Within optB88-vdW, Al2AsGa2N3 [No. 156] (ε_biax = +3% in the (0001) plane, all other strains zero) is found to have a density of states within about 0.2 eV of the Fermi level of 0.087 states/eV per atom.
Within HSE06 hybrid DFT, Sc2S [P4/nmm] (+1.5% biaxial strain in the (100) plane) is found to have a density of states within about 0.2 eV of the Fermi level of 0.549 states/eV per atom, an energy relative to the unstrained cell of 3.583 meV/atom and a mean in-plane stress, positive in tension of 1.901 GPa.
MgTaRh2 [Fm-3m] was studied in r²SCAN+rVV10, where its density of states within about 0.2 eV of the Fermi level equals 0.716 states/eV per atom and its mean Fermi velocity equals 3.352 10⁵ m/s.
Within TASK, Ge6PbSi [No. 82] ((001) plane strained biaxially by +3%) is found to have a density of states within about 0.2 eV of the Fermi level of 0.005 states/eV per atom.
ordered Sb2S2.5Te0.5 [No. 12] was studied in AM05, where its density of states within about 0.2 eV of the Fermi level equals 0.048 states/eV per atom.
Within rev-vdW-DF2, Hf3MoN4 [No. 25] is found to have a density of states within about 0.2 eV of the Fermi level of 0.390 states/eV per atom.
Within LAK, MgNi4Zr [No. 216] is found to have a density of states within about 0.2 eV of the Fermi level of 0.586 states/eV per atom.
Within DFT-LDA, ordered CuS0.5Te0.5 [No. 115] ((100) plane strained biaxially by +2.4%) is found to have a density of states within about 0.2 eV of the Fermi level of 0.658 states/eV per atom, a mean Fermi velocity of 4.500 10⁵ m/s, an energy relative to the unstrained cell of 4.577 meV/atom and a mean in-plane stress, positive in tension of 1.333 GPa.
Within r²SCAN+SOC, Ga4N2PSb [No. 8] is found to have a density of states within about 0.2 eV of the Fermi level of 0.238 states/eV per atom.
Within optB88-vdW, Nb [No. 70] (at p = 3 GPa) is found to have a density of states within about 0.2 eV of the Fermi level of 1.107 states/eV per atom and a mean Fermi velocity of 5.664 10⁵ m/s.
Within DFT-LDA, CuNb2Ru [No. 225] is found to have a density of states within about 0.2 eV of the Fermi level of 1.264 states/eV per atom and a mean Fermi velocity of 2.541 10⁵ m/s.
Within HSEsol, Rh3Ta2Y [No. 123] is found to have a density of states within about 0.2 eV of the Fermi level of 0.633 states/eV per atom.
Within rSCAN, MoNScSn [No. 187] is found to have a density of states within about 0.2 eV of the Fermi level of 0.395 states/eV per atom.
Cd4Co [No. 87] was studied in HSEsol, where its density of states within about 0.2 eV of the Fermi level equals 0.245 states/eV per atom.
MoPdTiZr [No. 216] was studied in MS-PBEl, where its density of states within about 0.2 eV of the Fermi level equals 0.443 states/eV per atom and its mean Fermi velocity equals 3.748 10⁵ m/s.
AsAuO2Ti4 [No. 187] was studied in OFR2, where its density of states within about 0.2 eV of the Fermi level equals 0.460 states/eV per atom.
ordered W0.5Mo0.5 [No. 11] was studied in LDA (VWN), where its density of states within about 0.2 eV of the Fermi level equals 0.558 states/eV per atom and its mean Fermi velocity equals 7.185 10⁵ m/s.
CMo [No. 63] was studied in optB88-vdW, where its density of states within about 0.2 eV of the Fermi level equals 0.519 states/eV per atom and its mean Fermi velocity equals 5.587 10⁵ m/s.
Within DFT (PBEsol), LiCu2BiS4 [I-42m] (+0.75% biaxial strain in the (001) plane) is found to have a density of states within about 0.2 eV of the Fermi level of 0.455 states/eV per atom, an energy relative to the unstrained cell of 0.315 meV/atom and a mean in-plane stress, positive in tension of 0.358 GPa.
Ti4GeC2S [P-6m2] (on the lattice of Hf4GeC2S) was studied in r2SCAN meta-GGA, where its density of states within about 0.2 eV of the Fermi level equals 0.499 states/eV per atom.
Rh3Ru [Pm-3m] was studied in TPSS, where its density of states within about 0.2 eV of the Fermi level equals 1.214 states/eV per atom and its mean Fermi velocity equals 5.125 10⁵ m/s.
Within r²SCAN+SOC, Ti3B2 [P4/mbm] (on the lattice of V3B2) is found to have a density of states within about 0.2 eV of the Fermi level of 0.909 states/eV per atom.
AgAu4In [No. 12] (+1.6% axial strain in the [001] direction) was studied in optB86b-vdW, where its density of states within about 0.2 eV of the Fermi level equals 0.324 states/eV per atom.
Within r²SCAN+rVV10, MoS3TaTe [No. 156] ((0001) plane strained biaxially by -2%) (remark: doubtful: a missing or small moment may come from starting with too little spin, or none) is found to have a density of states within about 0.2 eV of the Fermi level of 0.824 states/eV per atom and a largest spin moment on one atom of 0.000 μB.
Within r²SCAN+D3(BJ), CSe2TaV [No. 156] ((11-20) plane strained biaxially by +1.5%) is found to have a density of states within about 0.2 eV of the Fermi level of 0.227 states/eV per atom, an energy relative to the unstrained cell of 3.891 meV/atom and a mean in-plane stress, positive in tension of 2.483 GPa.
Ir3NiSi2 [No. 115] was studied in HSE06 hybrid DFT, where its density of states within about 0.2 eV of the Fermi level equals 0.381 states/eV per atom, its shear modulus (Hill average) equals 77.60 GPa, its Young's modulus (Hill average) equals 211.2 GPa, its elastic constant C11 equals 334.4 GPa, its elastic constant C12 equals 271.9 GPa and its elastic constant C13 equals 148.4 GPa.
Within DFT (PBEsol), Au3AgZn4 [R-3m] (at 10 GPa) is found to have a density of states within about 0.2 eV of the Fermi level of 0.229 states/eV per atom.
Within r²SCAN-L, MoPtAl2 [P4/mmm] (-1% biaxial strain in the (001) plane) is found to have a density of states within about 0.2 eV of the Fermi level of 0.744 states/eV per atom, a mean Fermi velocity of 2.907 10⁵ m/s, an energy relative to the unstrained cell of 0.910 meV/atom and a mean in-plane stress, positive in tension of -0.890 GPa.
Within r²SCAN+SOC, Sc3Cu4Si2 [P-62m] is found to have a density of states within about 0.2 eV of the Fermi level of 0.498 states/eV per atom.
Within WC, MoP2 [No. 12] ((001) plane strained biaxially by +3%) is found to have a density of states within about 0.2 eV of the Fermi level of 0.314 states/eV per atom, an energy relative to the unstrained cell of 27.69 meV/atom and a mean in-plane stress, positive in tension of 9.300 GPa.
Within rVV10, W4VC5 [P-6m2] is found to have a density of states within about 0.2 eV of the Fermi level of 0.329 states/eV per atom.
Within r2SCAN meta-GGA, NSnTi2 [No. 194] is found to have a density of states within about 0.2 eV of the Fermi level of 0.718 states/eV per atom.